[SevenNet-l3i5 (machine-learned potential)] tetragonal KLaRu₂O₆ in P4/mmm, tetragonal: mean atomic volume = 12.7 Å³/atom
[WC] CaFeNiSi2 in I-4m2, -3% biaxial strain in the (001) plane: mean atomic volume = 14.3 Å³/atom